Simulation summary

Within DFT (r2SCAN), the Ba-Ag-Sn compound Ba2Ag2Sn [No. 15] is found to have a Ba 5p orbital occupancy per atom of 6.0, an occupied Ba 5p band centre relative to E_F of -14.36 eV, an Ag 4d orbital occupancy per atom of 9.9, an occupied Ag 4d band centre relative to E_F of -5.06 eV, a Sn 5s orbital occupancy per atom of 1.7 and an occupied Sn 5s band centre relative to E_F of -7.10 eV. Within DFT (r2SCAN), Sc2Rh5B2P [P4/mbm] is found to have a principal component of the electric field gradient at the scandium site of -2.44 ×10²¹ V/m², a Sc-site field-gradient asymmetry parameter of 0.93, a magnitude of C_Q(Sc) of 13.0 MHz, a highest NQR transition frequency for Sc of 2.52 MHz, a principal component of the electric field gradient at the boron site of -0.52 ×10²¹ V/m² and a B-site field-gradient asymmetry parameter of 0.14. Within DFT (r2SCAN), the Sc-Rh-Pd-Ga compound Sc2RhPdGa4 [No. 38] is found to have an interband imaginary permittivity ε″ at 0.5 eV of 55, an interband imaginary permittivity ε″ at 0.75 eV of 28, an interband imaginary permittivity ε″ at 1 eV of 21, an interband imaginary permittivity ε″ at 1.25 eV of 23, an interband imaginary permittivity ε″ at 1.5 eV of 23 and an interband imaginary permittivity ε″ at 2 eV of 16. Within DFT (r2SCAN), CdCrSnS4 (cadmium chromium tin sulfide) [No. 74] is found to have a Cd 4d orbital occupancy per atom of 10, an occupied Cd 4d band centre relative to E_F of -9.70 eV, a Cr 3d orbital occupancy per atom of 4.7, an occupied Cr 3d band centre relative to E_F of -3.34 eV, a Sn 5s orbital occupancy per atom of 1.5 and an occupied Sn 5s band centre relative to E_F of -7.28 eV. Within r2SCAN+rVV10, C7H5Br2O2Re [No. 11] is found to have a shortest H–C distance of 1.08 angstrom, a shortest C–O distance of 1.15 angstrom, a shortest Re–C distance of 1.91 angstrom and a shortest Re–Br distance of 2.60 angstrom. CoSn2V3(PO4)6 [No. 1] was studied in r2SCAN+U, where its electron effective mass for density of states calculations equals 10 mₑ, its effective density of states at the conduction band edge at 300 K equals 8.4e+20 per cm³, its splitting between the lowest CB and the next like-spin CB equals 0.01 eV, its energy distance to the bottom of the conduction band of opposite spin equals 0.83 eV, its hole eff. mass equals 11 mₑ and its hole density-of-states effective mass equals 5.6 mₑ. Within DFT (r2SCAN), CuB2S4O16 [No. 2] is found to have an average Bader volume of Cu of 9.1 Å³, an average Bader volume of B of 1.1 Å³, an average Bader volume of S of 3.5 Å³ and an average Bader volume of O of 15.0 Å³. Within r2SCAN+SOC, Cs2KHTe [P4/mmm] is found to have a spin-orbit split-off energy of 0.67 eV, a magnitude of the valence-band spin splitting of 0.00 meV, a k-linear spin-splitting coefficient of the valence band of 0.00 eV Å, a spin splitting of the conduction band of 0.00 meV and a coefficient α of the linear-in-k spin splitting in the conduction band of 0.00 eV Å. lithium indium molybdate [No. 15] was studied in DFT (r2SCAN), where its splitting of the top two valence bands equals 0.02 eV. Within r2SCAN+U, Ba2YFeO6 (barium yttrium iron oxide) [No. 225] is found to have a C11 of 270 GPa, a C12 of 78.1 GPa and a C44 of 77.5 GPa. Within r2SCAN+rVV10, gold difluoride [No. 64] is found to have a m_e* along a of 1.2 mₑ, an electron effective mass along the c axis of 3.7 mₑ and an electron mass parallel to the b-axis of 4.8 mₑ. Within hybrid DFT (HSE06), Ra3Nb2VO9 (radium niobium vanadium oxide) [No. 164] is found to have a max. abs. magnetic moment per V atom (within atomic spheres) of 2.16 Bohr magnetons. the Cr-Fe-Ir compound CrFe5Ir6 [No. 71] was studied in DFT (r2SCAN), where its d ln μ/d ln V of the magnetic moment μ equals 0.77 and its inverse volume compressibility equals 247 GPa. the Hf-Pd-Au compound HfPdAu4 [No. 12] was studied in DFT (r2SCAN), where its absorption cross section per unit volume of a small sphere in water from 400 to 700 nm equals 14 μm²/μm³ and its absorption cross section per unit volume of a small sphere in water from 700 to 1350 nm equals 4.5 μm²/μm³. Within r2SCAN+SOC, ScInMo2O8 (scandium indium molybdenum oxide) [No. 164] is found to have a magnitude of the valence-band spin splitting of 0.00 meV, a k-linear spin-splitting coefficient of the valence band of 0.00 eV Å, a spin splitting of the conduction band of 0.00 meV and a coefficient α of the linear-in-k spin splitting in the conduction band of 0.00 eV Å. Within r2SCAN+U, La4Ni3FeO12 [P-1] is found to have an E_form of -2.57 eV atom⁻¹.